{"formula": "CH3C(CH)(CH3)NH2* → CH3C(C)(CH3)NH2* + H* on Ru(0001)", "xc": "rev-vdW-DF2", "length of the breaking C-H bond in the transition state [Å]": 1.58, "imaginary frequency of the transition state (magnitude, rigid slab) [cm-1]": 762, "Q_ads^TS (Bader, net) [e]": -0.39, "ZPE correction to the forward barrier [eV]": -0.11}
{"formula": "the reaction CH2CHCCH2* → CH2CHCCH* + H* on Mo(110)", "xc": "rev-vdW-DF2", "length of the breaking C-H bond in the transition state [Å]": 1.49, "imaginary frequency of the transition state (magnitude, rigid slab) [cm-1]": 892, "Q_ads^TS (Bader, net) [e]": -1.54, "ZPE correction to the forward barrier [eV]": -0.13}